DFT results

Q: What does SevenNet-0 (machine-learned potential) give for neutral V_{Y} in YLaPS [No. 160] (52-atom supercell, referenced to the pure elements)?
A: The formation enthalpy is 3.4 eV.

Q: What does HISS give for the (010) surface plane of ZnHgS2 [No. 8] (slab thickness = 9.8 Å)?
A: The calculated E_g is 2.6 eV.

Q: What does r2SCAN+D3(BJ) give for Ge_{Ga} (next to 1 In and 3 Se) in GaInSSe [No. 160] (1 of 8 replaced) (remark: doubtful: the moment doesn't fit the electron count, so bands are partly filled on this k-mesh)?
A: The net spin magnetic moment per cell is 0.688 μB and the maximum site-projected spin moment is 0.105 μB.

Q: What does LDA give for Rh_{W} in δ-WN (1 of 18 replaced) (remark: doubtful: it includes the strain energy of another functional's geometry)?
A: The energy of substitution is 0.2 eV.

Q: What does MACE-MPA-0 (machine-learned potential) give for Ta_{Hf} in HfY2N3 [No. 164] (1 of 4 replaced)?
A: The energy of substitution is 1.9 eV.

Q: What does TASK give for the (100) surface plane of SnSrLi2Se4 [No. 121] (slab thickness = 3.5 Å)?
A: The electron affinity is 3.2 eV.

Task: estimate the SevenNet-0 (machine-learned potential) result for YSc2S3 [P-3m1].
Answer: elastic stiffness coefficient c44 45.46 GPa, Poisson's ratio (Voigt–Reuss–Hill average) 0.357, aggregate compressional wave velocity V_P 5.702 km/s, transverse sound velocity v_t of the polycrystalline aggregate 2.691 km/s and elastic-constant Debye temperature T_D 337.5 K

Task: estimate the rVV10 result for a neutral Ti interstitial in Ti6CuAl [P-6m2] (24-atom cell, from the pure elements) (remark: doubtful: it includes the strain energy of another functional's geometry).
Answer: formation enthalpy 2.5 eV